DFT results

Q: What does LAK on r2SCAN geometries give for an In atom (neighbours O at 2.04, 2.13, 2.13, 2.16, 2.28 and 2.65 Å; nearest metal Ga at 2.93 Å; 6.49 Å from the defect) at an O vacancy holding one H (charge 0; as H on metal; the missing O was bonded to 3 In and 1 Zn; nearest metals Zn at 1.8 Å, In at 2.2 Å, In at 2.4 Å, In at 2.6 Å and Zn at 3.0 Å) in amorphous InGaZnO4 (remark: a learned potential made the glass; it may ionize in a larger cell; this form is never the stable one in HSE06)?
A: The s-projected atomic spin population (PAW sphere) is 0.002 electrons, the p-orbital spin population in the atom's PAW sphere is 0.001 electrons and the nd↑ − nd↓ in the atom's PAW sphere is 0.000 electrons.